crystal & space group & system & method & calculated bandgap [eV] & experiment \\
\hline
B1 InP & - & +1.6% uniaxial strain along [110] & HSE & 0.00 & unstrained InP (zincblende, F-43m): band gap = 1.34 eV (300 K, direct) \\
Hf3PtSe8 & P-3m1 & -3% biaxial strain in the (0001) plane & HSE06+D3(BJ) & 0.64 & - \\